At the vdW-DF2 level, a NbCoAs(010) slab (Pnma, #62) (3.7 Å thick film) (remark: doubtful: it includes the strain energy of another functional's geometry) shows a surface energy of 1.0 J/m2. At the PBEsol level, the (100) surface of La2Zn2In (P4/mbm) (14.4 Å film) shows a surface energy of 1.0 J/m2. At the LDA level, the (101) surface of Y5Sn3 (I4/mcm) (5.4 Å film) (remark: doubtful: it includes the strain energy of another functional's geometry) shows a surface energy of 1.2 J/m2. According to r²SCAN, the (11-20) surface of LaHg2 (P6/mmm) (12.5 Å film) has a surface energy of 0.9 J/m2. According to SevenNet-0 (machine-learned potential), an YbPtGe(001) slab (Pnma, #62) (14.9 Å thick film) has a surface energy of 1.0 J/m2. At the HSE06 level, a Co2Ni3Al2(001) slab (C2/m, #12) (11.2 Å thick film) (remark: doubtful: it includes the strain energy of another functional's geometry) shows a surface energy of 2.1 J/m2. According to HSE06, the (111) surface of Ni2Si (Fm-3m) (9.1 Å film) (remark: doubtful: it includes the strain energy of another functional's geometry) has a surface energy of 1.3 J/m2. According to PBEsol, a SrRhGa(101) slab (P4/nmm, #129) (15.0 Å thick film) has a surface energy of 1.1 J/m2. According to PBEsol, a SrTcO3(100) slab (C2/m, #12) (6.1 Å thick film) has a surface energy of 0.5 J/m2. According to PET-OMat-S (machine-learned potential), a Sc4AsTe4(010) slab (C2/m, #12) (4.0 Å thick film) has a surface energy of 0.6 J/m2. At the PBEsol level, an AlNbC2(10-10) slab (R-3m, #166) (9.0 Å thick film) shows a surface energy of 3.3 J/m2. At the HISS level, the (001) surface of Sr2AlO4 (I4/mmm) (18.7 Å film) (remark: doubtful: it includes the strain energy of another functional's geometry) shows a surface energy of 0.6 J/m2. According to r²SCAN, the (100) surface of Ba2Cu3O5 (Cmmm) (7.9 Å film) has a surface energy of 0.7 J/m2. According to PET-OMat-S (machine-learned potential), a MnAuAg(110) slab (I4mm, #107) (9.4 Å thick film) has a surface energy of 0.9 J/m2. According to PET-OMat-S (machine-learned potential), a ZrTiGe(001) slab (I4/mmm, #139) (7.4 Å thick film) has a surface energy of 1.4 J/m2. According to optB88-vdW, the (001) surface of ZrB12 (Fm-3m) (3.7 Å film) (remark: doubtful: it includes the strain energy of another functional's geometry) has a surface energy of 3.9 J/m2.